Simulation summary

IrRu₃Si₄ in R3 by DFT-r2SCAN (remark: the magnetic order is undecided) -> maximum atomic magnetic moment μ_max 0.24 μ_B, saturation magnetic polarisation Js 0.10 T, absolute value of the spin polarization at EF 40 %, energy by which FM order is favored over the best competing order 2 meV per magnetic atom
CsCe12O24 in P2/m by DFT-r2SCAN (remark: the magnetic order is undecided) -> maximum atomic magnetic moment μ_max 0.35 μ_B, saturation magnetic polarisation Js 0.02 T, absolute value of the spin polarization at EF 82 %, energy by which FM order is favored over the best competing order 0.0 meV per magnetic atom
RuCoFe₃Mn₃Zr₄ in P3m1 by DFT-r2SCAN (remark: the magnetic order is undecided) -> maximum atomic magnetic moment μ_max 3.01 μ_B, saturation magnetic polarisation Js 0.00 T, absolute value of the spin polarization at EF 0.00 %, energy by which FM order is favored over the best competing order -1 meV per magnetic atom
Sn₃Co₂Mn in Cmmm by DFT-r2SCAN -> maximum atomic magnetic moment μ_max 3.32 μ_B, saturation magnetic polarisation Js 0.00 T, absolute value of the spin polarization at EF 0.00 %, energy by which FM order is favored over the best competing order -10 meV per magnetic atom
Ru₂MnTe in Fm3̄m by DFT-r2SCAN -> maximum atomic magnetic moment μ_max 3.89 μ_B, saturation magnetic polarisation Js 0.94 T, absolute value of the spin polarization at EF 89 %, energy by which FM order is favored over the best competing order 176 meV per magnetic atom
Co₃Re₂₅B₁₂ in Pm by DFT-r2SCAN -> maximum atomic magnetic moment μ_max 1.26 μ_B, saturation magnetic polarisation Js 0.00 T, absolute value of the spin polarization at EF 0.00 %, energy by which FM order is favored over the best competing order -7 meV per magnetic atom
RuAcO₃ in Pnma by r²SCAN+U -> maximum atomic magnetic moment μ_max 0.65 μ_B, saturation magnetic polarisation Js 0.00 T, energy by which FM order is favored over the best competing order -19 meV per magnetic atom
FePrB₄ in I4/mmm by DFT-r2SCAN (remark: 4f moments left out) -> maximum atomic magnetic moment μ_max 2.05 μ_B, saturation magnetic polarisation Js 0.00 T, absolute value of the spin polarization at EF 0.00 %, energy by which FM order is favored over the best competing order -15 meV per magnetic atom
marcasite-type nickel diselenide by r²SCAN+rVV10 -> maximum atomic magnetic moment μ_max 1.15 μ_B, saturation magnetic polarisation Js 0.00 T, energy by which FM order is favored over the best competing order -139 meV per magnetic atom
Ta₈TiGd₇O₃₂ in C2 by DFT-r2SCAN (remark: the magnetic order is undecided) -> maximum atomic magnetic moment μ_max 6.87 μ_B, saturation magnetic polarisation Js 0.12 T, energy by which FM order is favored over the best competing order -1 meV per magnetic atom
Ta₂La₂C₃ in C2/m by DFT-r2SCAN (remark: the magnetic order is undecided) -> maximum atomic magnetic moment μ_max 0.03 μ_B, saturation magnetic polarisation Js 0.03 T, absolute value of the spin polarization at EF 4 %
Mo₃AgO₁₀ in P2/c by DFT-HSE06 -> maximum atomic magnetic moment μ_max 0.55 μ_B, saturation magnetic polarisation Js 0.06 T
Al₃VZr₂ in R3̄m by DFT-PBEsol -> maximum atomic magnetic moment μ_max 1.20 μ_B, saturation magnetic polarisation Js 0.00 T, absolute value of the spin polarization at EF 0.00 %, energy by which FM order is favored over the best competing order -49 meV per magnetic atom
Zr₇GdO₁₅F in Cm by DFT-r2SCAN (remark: the magnetic order is undecided) -> maximum atomic magnetic moment μ_max 6.84 μ_B, saturation magnetic polarisation Js 0.29 T, energy by which FM order is favored over the best competing order -1 meV per magnetic atom
Ti4CuAu3 in Amm2 by DFT-r2SCAN -> maximum atomic magnetic moment μ_max 0.93 μ_B, saturation magnetic polarisation Js 0.00 T, absolute value of the spin polarization at EF 0.00 %, energy by which FM order is favored over the best competing order -6.9 meV per magnetic atom
Mn₃As₄ in C2/m by DFT-r2SCAN -> maximum atomic magnetic moment μ_max 3.34 μ_B, saturation magnetic polarisation Js 0.85 T, absolute value of the spin polarization at EF 55 %, energy by which FM order is favored over the best competing order 29 meV per magnetic atom